Computed values

At the SevenNet-0 (machine-learned potential) level, tetragonal NaBaZr₂O₆ (No. 123) shows a formation energy of -2.80 eV/atom.